According to r2SCAN with HSE06 band edges, F on O's site in Sr3Ga2O6 (I4/mmm) (site 8g at 0 0.5 0.08, in the growth that favours it most) has a formation energy with Fermi level in mid gap of -0.09 eV.

At the r2SCAN+rVV10 level, YS2H2Cl (P2_1/m) shows an exfoliation energy of 19.5 meV/Å², an exfoliation energy of 50 meV/atom, a layer ionisation energy of 5.99 eV, a layer electron affinity of 3.10 eV and a layer thickness between outermost nuclei of 5.47 Å.

At the DFT (r2SCAN) level, the (P_Si + H_i) complex in zircon-type HfSiO4 (remark: some electrons of P_Si–H_i(-4) may be the host's own) shows a transition level above valence band (-2/-4) of 5.76 eV.

According to DFT (r2SCAN), the (010) surface plane of InAgS2 (Pna2_1) (outermost layer InAgS2, subsurface InAgS2) has an outer atoms move out from slab middle (Ag) of -0.55 Å and an outer atoms move out from slab middle (In) of -0.61 Å.